DFT results

Zn₅MoZr₆ [Cmmm]
functional: DFT (r2SCAN)
mass per unit volume: 7.27 g/cm^3
energy relative to competing phases: -1 meV per atom
energy of cohesion: 4.21 eV per atom
N(EF): 0.66 per eV per atom

In₅AuBa₂ [Amm2]
functional: isotropic Eliashberg theory in r2SCAN
Tc (isotropic Migdal–Eliashberg): 0.5 K

CdMg₂Te₃ [Cc]
functional: hybrid DFT (HSE06)
computed smallest valence-to-conduction band separation at the same k-point: 2.64 eV
bandgap calculated with spin–orbit coupling (SOC): 2.36 eV
mass per unit volume: 4.39 g/cm^3
energy relative to competing phases: 3 meV per atom

tellurium-I
functional: hybrid DFT (HSE06)
computed smallest valence-to-conduction band separation at the same k-point: 0.63 eV
lab value: band gap = 0.34 eV (hexagonal)

ZrFeSi [Pnma]
functional: DFT (r2SCAN)
rigidity modulus: 98 GPa
Young's modulus E: 241 GPa

Sr₃Sb₄O₁₂ [Im3̄m]
functional: r2SCAN, from the Fermi surface
⟨ħω_p⟩: 3.20 eV

Ga₂Ge₂O₇ [C2/c]
functional: r2SCAN+rVV10
total magnetic moment per atom: 0.0 μB per atom

W₄Gd₂O₁₅ [P2₁/c]
functional: HSE06, on the structure from r2SCAN+U+rVV10, of the electrons alone, at long wavelengths
optical anisotropy Δn: 0.052
refractive index: 1.797

Na3GeTe3 [P21/c]
functional: hybrid DFT (HSE06)
total magnetic moment per atom: 0.0 μB per atom

Hf3SiO8 [I-42m]
functional: hybrid DFT (HSE06)
computed Eg: 6.3 eV

K₃Bi₂B₃O₉ [P2₁/c]
functional: r2SCANh, of the electrons alone, at long wavelengths
optical anisotropy Δn: 0.124
refractive index: 1.728

FeCo4Ni4 [I4/mmm]
functional: r2SCAN, with independent particles
extinction coefficient κ of the film at a wavelength of 193 nm: 1.60
thin-film refractive index (n) at λ = 193 nm: 1.32
layer thickness d (OD = 3, λ = 193 nm): 69 nm

Sn₃S₂Cl₂ [C2/m]
functional: optB86b-vdW
mass per unit volume: 4.31 g/cm^3
energy relative to competing phases: 49 meV per atom

Rh₆Sn₃B₂Bi₂ [P6̄2m]
functional: DFT (r2SCAN)
mass per unit volume: 10.70 g/cm^3
energy relative to competing phases: 34 meV per atom
energy of cohesion: 4.92 eV per atom
N(EF): 0.40 per eV per atom

GaMg₂AgSe₄ [Pmn2₁], temperature: 600, bands: hse06, carriers: electrons, doping: 19
functional: perturbation theory (r2SCAN)
ion-clamped dielectric constant passed to AMSET: 5.4

ZnCu₂SiTe₂S₂ [C2]
functional: PBEsol, with HSE06's band energies
acoustic phonon contribution to electron resistivity (to the nearest 5%): 5 %
electron transport lifetime τtr: 110 fs
electron mobility μe along the most favorable axis, from full electron–phonon matrix elements: 1000 cm²/Vs
absolute value of the Seebeck coefficient S at n = 10¹⁸ cm⁻³ (n-type, same model): 250 μV/K
m*_DOS (electrons, HSE06 bands): 0.19 m0
electron weighted mobility μw (mobility × DOS mass^(3/2)): 81 cm²/Vs

Al₂Ru₃B₂ [Cmmm]
functional: DFT (r2SCAN)
incompressibility: 252 GPa

Mg4Te3Se [P-4m2], temperature: 300, mass of: Mg, mass: 65.4
functional: Boltzmann equation in r2SCAN+rVV10, with Mg's mass set to 65.4
wave-like tunneling fraction of the lattice thermal conductivity at 300 K from the Boltzmann transport equation in r2SCAN with the mass of one element altered: 1.09 %
Γ_4ph/Γ_total of heat-carrying phonons at 300 K (r2SCAN, BTE, mass of one element changed): 17.3 %
Λ50 at 300 K (phonon BTE, r2SCAN, mass of one element changed): 132.7 nm
r2SCAN phonon thermal conductivity in the a direction at 300 K from Boltzmann transport theory with one element's mass artificially altered: 8.70 W m-1 K-1
r2SCAN lattice thermal conductivity κ_lat in the b direction at 300 K from the Boltzmann transport equation with one element's mass altered: 8.70 W m-1 K-1
phonon thermal conductivity in the c direction at 300 K from the BTE with r2SCAN force constants and one element assigned a different mass: 7.24 W m-1 K-1

ZrAsSe [P4/nmm], spin-orbit: if heavy
functional: r2SCAN with the coupling to phonons
linear specific heat coefficient γel (r2SCAN, incl. any SOC correction): 3.87 mJ/(mol K²)

spinel cadmium aluminate [Fd3̄m]
functional: r2SCAN0
computed Eg: 5.7 eV

U₂BiN₂ [I4/mmm]
functional: DFT (r2SCAN)
site magnetic moment (max.): 1.41 μB
μ_0M_s: 0.37 T
abs((N_↑ − N_↓)/(N_↑ + N_↓)) at EF: 68 %
min(E_non-FM) − EFM: 9 meV per magnetic atom

rock-salt hafnium nitride
functional: the Boltzmann equation for a metal (on r2SCAN's electron-phonon coupling, with PBEsol's spin-orbit correction)
electronic mean free path ℓ at T = 300 K from r²SCAN, with any spin–orbit coupling correction included: 4.3 nm
phonon contribution to the electrical resistivity at 300 K: 16.33 μΩ cm
r2SCAN resistivity of a square wire of width 8 nm at 300 K, including any spin-orbit correction: 22.7 μΩ cm
Drude momentum relaxation time of electrons at 300 K in r2SCAN, with any spin-orbit coupling correction included: 3.6 fs
ratio of worst-direction to best-direction resistivity in r2SCAN, after any SOC correction: 1.00
r2SCAN electron-phonon resistivity at 300 K in the lowest-resistivity direction, including any SOC correction: 16.33 μΩ cm
lab value: resistivity = 33 μΩ cm (cubic, 298 K)

YCoGa3Ge [Cmcm], (112) surface, no spin
functional: DFT (r2SCAN)
workfunction: 4.1 eV

Pd₂Y₃ [R3̄]
functional: anisotropic Eliashberg theory in r2SCAN
anisotropic Eliashberg Tc (r2SCAN, with any spin-orbit correction): 2.2 K